GGA-PBEsol predicts that oxygen incorporated on the nitrogen sublattice (site 4 of 4) in monoclinic GeSi2N4 in Cc, #9 (1/16 substitution) has a substitution energy E_sub of 0.58 eV.
r²SCAN gives boron incorporated on the carbon sublattice (site 6 of 6) in monoclinic MoSi5C6 in Cm, #8 (1/18 substitution) a substitution energy E_sub of 0.40 eV.
r²SCAN predicts that antimony incorporated on the sulfur sublattice in orthorhombic iron disulfide (1/16 substitution) (remark: doubtful: it includes the strain energy of another functional's geometry) has a substitution energy E_sub of 2.15 eV.
LDA gives tin incorporated on the phosphorus sublattice (next to 1 Ga and 3 In) in rhombohedral GaInPAs in R3m, #160 (1/8 substitution) (remark: doubtful: it includes the strain energy of another functional's geometry) a substitution energy E_sub of 1.76 eV.
r²SCAN gives chlorine incorporated on the selenium sublattice (4-fold site) in wilkmanite (trinickel tetraselenide) (1/16 substitution) a substitution energy E_sub of -0.24 eV.
PET-OMAD-S (machine-learned potential) gives molybdenum incorporated on the niobium sublattice in hexagonal Nb2CP in P63/mmc, #194 (1/16 substitution) a substitution energy E_sub of 1.14 eV.
GGA-PBEsol gives bismuth incorporated on the tin sublattice (site 2 of 2) in a sheet of ordered Sn0.75Si0.25S2 (1/6 substitution) a substitution energy E_sub of 1.29 eV.
MACE-MPA-0 (machine-learned potential) predicts that gallium incorporated on the aluminum sublattice in D019 yttrium trialuminide in P63/mmc, #194 (1/18 substitution) has a substitution energy E_sub of -0.12 eV.